Computed values

| crystal | space group | case | method | remark | effective mass of electrons [m0] |
|---|---|---|---|---|---|
| TiSiO4 | No. 5 | +2% biaxial strain parallel to (010) | WC | doubtful | 1.98 |